Calculated properties

PBE run on orthorhombic Ag3Mg (space group #65) finished: DOS near EF (about ±0.2 eV) = 0.281 states/eV per atom, ⟨vF⟩ = 11.15 10⁵ m/s
PET-MAD-S 1.6 (machine-learned potential) run on hexagonal Al9Fe2Ba (space group #191), -1.5% (0001) biaxial strain, out-of-plane dimension fixed finished: energy relative to the unstrained structure = 4.906 meV atom⁻¹, average in-plane normal stress (+ tensile, − compressive) = -3.007 GPa